First-principles data

Formula; Symmetry; Method; Heat of formation [eV atom⁻¹]
Hf3NiCu2Zn3 intermetallic; P-62m; r²SCAN; -0.3
RbLiCaI4 (rubidium lithium calcium iodide); P21/m; r2SCAN+rVV10; -1.6